DFT results

Crystal  Symmetry  Case  Method  Remark  Result
monoclinic SnGe$_3$  P2/m, monoclinic  (100)-oriented surface, H-passivated thin film, t = 6.8 Å  PBEsol  doubtful: a label or description may not fit the structure that was computed  electron affinity 4.35 eV
monoclinic In$_5$AlP$_4$As$_2$  Pm, monoclinic  Cd substituting for Al, substitution level 1/4  r2SCAN+rVV10  -  substitution energy 1.69 eV
tetragonal WMo$_2$Al  P4$_2$/mmc, tetragonal  neutral Mo vacancy defect, 32-atom supercell, referenced to the pure elements  PBEsol  -  formation energy 3.73 eV
orthorhombic Sr$_2$Ag$_4$GaSn$_3$  C222, orthorhombic  Na substituting for Sr, substitution level 1/6  r2SCAN  doubtful: the k-mesh, or the interpolation on it, may be too coarse  lattice constant a 6.388 Å; lattice constant b 6.461 Å; lattice constant c 11.82 Å; change in volume per atom -0.577 %
rhombohedral IrPd$_2$AgO$_6$  R3, rhombohedral  -  optB86b-vdW  -  density of states within about 0.4 eV of the Fermi level 0.650 states/eV per atom
monoclinic Sc$_2$CuGe$_2$  C2/m, monoclinic  -  MACE-MPA-0 (machine-learned potential)  without LO-TO splitting  highest zone-center phonon frequency 244 cm⁻¹
Nb2Fe  I4/mmm  (100) surface, 4.7 Å film  N12  -  density of states within about 0.2 eV of the Fermi level 1.122 states/eV per atom; spin polarisation near the Fermi level -2.35 %; largest spin moment on one atom 2.258 μB
TiPt2Ga  Pmmn  Al substituting for Ga, 1 in 8  SevenNet-l3i5 (machine-learned potential)  -  substitution energy -0.66 eV
tetragonal MnCo$_5$Ga$_4$  P4/mmm, tetragonal  (101)-oriented surface, 11.1-Å-thick slab  r2SCAN  doubtful  surface energy 2.20 J/m²
tetragonal Mg$_2$Pt$_2$ZnIn  P-4m2, tetragonal  -  vdW-DF-cx  doubtful  density of states within about 0.4 eV of the Fermi level 0.397 states/eV per atom
hexagonal La$_6$In$_2$Sb  P-62m, hexagonal  -  PBEsol  without LO-TO splitting  highest zone-center phonon frequency 144 cm⁻¹
tetragonal In$_3$BiTe$_4$  I4/mmm, tetragonal  neutral Bi antisite on the Te site (next to 1 Bi and 5 In), 32-atom supercell, referenced to the pure elements  r2SCAN+SOC  doubtful: it includes the strain energy of another functional's geometry  formation energy 0.56 eV
tungsten telluride  -  Se substituting for Te in a sheet, 7.14% Se substitution  HISS+SOC  -  computed widest gap near the Fermi level 1.176 eV; computed gap between filled and empty levels 1.176 eV
tetragonal LaPtAlSi$_2$  I4mm, tetragonal  neutral Al antisite on the La site, 45-atom supercell, referenced to the pure elements  SevenNet-l3i5 (machine-learned potential)  -  formation energy 3.49 eV
hexagonal SrGa$_5$  P6/mmm, hexagonal  -  PET-OMAD-S (machine-learned potential)  -  shear modulus (Hill average) 20.62 GPa; Young's modulus (Hill average) 53.78 GPa; elastic constant C11 83.49 GPa; elastic constant C12 51.70 GPa; elastic constant C13 19.71 GPa; elastic constant C33 71.79 GPa
tetragonal Y$_2$RhSi$_2$  P4/mbm, tetragonal  -  r2SCAN  -  formation energy -0.99 eV per atom